DFT results

vanadium nickel fluoride VNiF (space group R3m) / LDA / theoretical band gap: 0.0 eV
manganese bismuth telluride MnBi<sub>2</sub>Te<sub>4</sub>, ultrathin sheet, in-plane ε<sub>xx</sub> = ε<sub>yy</sub> = +3% / PBEsol / largest spin moment on one atom: 4.194 μB / energy relative to the unstrained cell: 11.17 meV/atom / mean in-plane stress, positive in tension: 2.586 N/m
Fe2SbTe (space group P-6m2), -1.6% uniaxial strain along [0001] / PET-OMat-S (machine-learned potential) / volume: 18 Å³ per atom
TiGeSi (space group Fdd2), -1.6% isotropic strain within the (001) plane / PET-OMat-S (machine-learned potential) / volume: 15 Å³ per atom
K3ClI2 (space group P-3m1), -1.2% biaxial strain in the (11-20) plane / PBEsol / energy relative to the unstrained cell: 0.858 meV/atom / mean in-plane stress, positive in tension: -0.304 GPa
tantalum oxide Ta<sub>2</sub>O<sub>5</sub> (space group Pmm2), -2% isotropic strain within the (001) plane / PBE / energy relative to the unstrained cell: 11.90 meV/atom / mean in-plane stress, positive in tension: -7.238 GPa
ruthenium cobalt palladium silicide RuCo<sub>2</sub>PdSi<sub>8</sub> (space group P4/mmm), pressure: 8 GPa / PBE / change in volume: -4.593 %
Zr<sub>5</sub>CuPb<sub>3</sub> intermetallic (space group P6<sub>3</sub>/mcm) / PBE / theoretical band gap: 0.0 eV